We ran HSE on interstitial hydrogen near the 4H-SiC(11-20)/SiO2 interface (4.3 Å into the amorphous SiO2 from interface 1, bonded to 1 O at charge +1, bonded to 1 Si at charge -1) (remark: one site in one model; a metastable level; its rebonding leaves an atom further out short of a bond; the H stays a proton, with its electrons on the stack's own atoms; not converged with the cell's size; this method missed its lab check; includes rebonding) and found that its vertical level above valence band of 4H-SiC (charge 0 to +1) is 1.28 eV, its relaxation energy after the vertical transition (charge 0 to +1) is 1.43 eV and its mass-weighted displacement ΔQ between the charge states (+1/0) is 5.3 amu^½ Å.